DFT results

Q: What does HSE06 give for CuGe2P3 (No. 44)?
A: The formation energy is -0.13 eV per atom.

Task: estimate the r²SCAN+rVV10 result for tetragonal WO3 (No. 129).
Answer: formation energy -2.31 eV per atom
As measured, WO3 (P21/c) has a formation enthalpy of -201.45 kcal/mol (298 K, yellow form).

Task: estimate the HSE06 result for Rb3As4OCl6F7 (P1).
Answer: formation energy -1.82 eV per atom

Q: What does HSE06+D3 give for Na2VTe2 (No. 166)?
A: The formation energy is -0.82 eV per atom.

Q: What does r²SCAN+rVV10 give for HgTiO3 (No. 148)?
A: The formation energy is -2.16 eV per atom.

Q: What does r²SCAN give for CaY4ReIr2AlH24 (P3m1)?
A: The formation energy is -0.53 eV per atom.

Task: estimate the HSE06 result for Cs4CdIn2Si20 (No. 131).
Answer: formation energy -0.03 eV per atom

Q: What does r²SCAN give for Ti2W3Al (R-3m)?
A: The formation energy is 0.02 eV per atom.

Q: What does r²SCAN give for YIrH6 (No. 166)?
A: The formation energy is -0.45 eV per atom.

Q: What does PBEsol give for Y2Tc3Rh (P63/mmc)?
A: The formation energy is -0.33 eV per atom.

Q: What does r²SCAN give for Y2W3O12 (P21/c)?
A: The formation energy is -2.85 eV per atom.
Experiment gives Y2W3O12 (Pbcn) a formation enthalpy of -4740 kJ/mol.

Task: estimate the r²SCAN+rVV10 result for (NO2)W2F13 (No. 2).
Answer: formation energy -2.35 eV per atom

Q: What does r²SCAN give for WRu6Ir (No. 187)?
A: The formation energy is -0.08 eV per atom.

Q: What does r²SCAN give for SiTe (R3m)?
A: The formation energy is 0.26 eV per atom.

Task: estimate the r²SCAN+rVV10 result for Bi2O3 (No. 227).
Answer: formation energy -1.30 eV per atom
Measurements on Bi2O3 (P21/c) find a formation enthalpy of -138 kcal/mol (298 K).

Task: estimate the r²SCAN+U result for Ca2CuTaO6 (P21/c).
Answer: formation energy -2.69 eV per atom

Q: What does r²SCAN+rVV10 give for Sr3SnS4 (No. 25)?
A: The formation energy is -1.97 eV per atom.

Q: What does r²SCAN+rVV10 give for NdNOF4 (No. 11)?
A: The formation energy is -2.78 eV per atom.

Task: estimate the r²SCAN result for Bi2MgSnSeS4 (No. 156).
Answer: formation energy -0.66 eV per atom

Q: What does r²SCAN give for Mg3AlN3 (No. 160)?
A: The formation energy is -1.05 eV per atom.

Task: estimate the r²SCAN result for Mg2Zr5O12 (No. 1).
Answer: formation energy -3.56 eV per atom

Q: What does r²SCAN+rVV10 give for TaSiAs (No. 129)?
A: The formation energy is -0.57 eV per atom.

Task: estimate the r²SCAN result for ZrMoGe (No. 62) (spin-paired calculation).
Answer: formation energy -0.65 eV per atom

Task: estimate the r²SCAN+U result for LiFe2Rh3O8 (R-3m).
Answer: formation energy -1.38 eV per atom

Q: What does r²SCAN+rVV10 give for Bi2Nb3Te5 (No. 160)?
A: The formation energy is -0.42 eV per atom.

Task: estimate the r²SCAN+U+rVV10 result for LiCuO2 (No. 12).
Answer: formation energy -1.24 eV per atom

Q: What does r²SCAN give for IrPtGa3 (No. 30)?
A: The formation energy is -0.56 eV per atom.

Task: estimate the r²SCAN+rVV10 result for CuGeAsTe (P21/c).
Answer: formation energy -0.03 eV per atom

Task: estimate the optB86b-vdW result for Ge2Te3 (No. 164).
Answer: formation energy -0.04 eV per atom

Task: estimate the r²SCAN+U result for Lu9Cr3Sb4O28 (P2).
Answer: formation energy -3.01 eV per atom

Q: What does r²SCAN+U give for CuB2O4 (No. 136)?
A: The formation energy is -2.03 eV per atom.

Q: What does r²SCAN+rVV10 give for TlGaAl2As4 (No. 113)?
A: The formation energy is -0.33 eV per atom.